Calculations on rhodium interstitial in amorphous SrTiO3 (charge 0, mean over cells) with PBEsol on r²SCAN geometries (remark: not checked against measurements; a learned potential made the glass) yield an activation barrier for moving 10 Å from the ground-state site of 1.47 eV.
With r2SCAN, we obtain for rhodium interstitial in amorphous Zn2SiO4 (charge +1, mean over cells) (remark: not checked against measurements; a learned potential made the glass; a lower path may be missing) an activation barrier for moving 10 Å from the ground-state site of 2.58 eV.
With HSE06 on r²SCAN geometries, we obtain for an extra Co atom in amorphous MgAl2O4 (charge 0, mean over cells) (remark: not checked against measurements; a learned potential made the glass; charge or spin leaves the guest in some cells; an electronic state is unsure) an activation barrier for moving 10 Å from the ground-state site of 2.10 eV.
Calculations on tungsten interstitial in amorphous TiO2 (charge +6, mean over cells) with r²SCAN+rVV10 on r²SCAN geometries (remark: not checked against measurements; a learned potential made the glass; a saddle is unconfirmed; a lower path may be missing) yield an activation barrier for moving 10 Å from the ground-state site of 4.80 eV.
With PBEsol on r²SCAN geometries, we obtain for an extra W atom in amorphous Si3N4 (charge 0, mean over cells) (remark: not checked against measurements; a learned potential made the glass; the guest binds to a flaw of the glass in some cells; a saddle is unconfirmed; a lower path may be missing; the glass settles at the lowest site, which raises the barrier) an activation barrier for moving 10 Å from the ground-state site of 4.83 eV.
Calculations on nickel interstitial in amorphous MgAl2O4 (charge +1, mean over cells) with r²SCAN+rVV10 on r²SCAN geometries (remark: not checked against measurements; a learned potential made the glass) yield an activation barrier for moving 10 Å from the ground-state site of 1.77 eV.
With DD-PBE0 on r²SCAN geometries, we obtain for an extra W atom in amorphous SiOₓ with x = 1.5 (charge +1, mean over cells) (remark: not checked against measurements; the glass is a bond-switching model) an activation barrier for moving 10 Å from the ground-state site of 2.75 eV.
Calculations on lanthanum interstitial in amorphous Al3O3N (charge +3, mean over cells) with HSE06 on r²SCAN geometries (remark: not checked against measurements; a learned potential made the glass) yield an activation barrier for moving 10 Å from the ground-state site of 4.60 eV.
With DD-PBE0 on r²SCAN geometries, we obtain for an extra Ge atom in amorphous TiO2 (charge +4, mean over cells) (remark: not checked against measurements; a learned potential made the glass; a lower path may be missing) an activation barrier for moving 10 Å from the ground-state site of 2.85 eV.
Calculations on an extra Ru atom in amorphous GeO2 (charge 0, mean over cells) with PBEsol on r²SCAN geometries (remark: not checked against measurements; a learned potential made the glass; an electronic state is unsure; a lower path may be missing) yield an activation barrier for moving 10 Å from the ground-state site of 2.75 eV.
Calculations on silver interstitial in methylated silica glass (SiCOH) with two methyls per three silicon atoms (charge 0, mean over cells) with DD-PBE0 on r²SCAN geometries (remark: not checked against measurements; the glass is a bond-switching model) yield an activation barrier for moving 10 Å from the ground-state site of 0.36 eV.
Calculations on nickel interstitial in amorphous ZrO2 (charge 0, mean over cells) with DD-PBE0 on r²SCAN geometries (remark: not checked against measurements; a learned potential made the glass; an electronic state is unsure) yield an activation barrier for moving 10 Å from the ground-state site of 1.90 eV.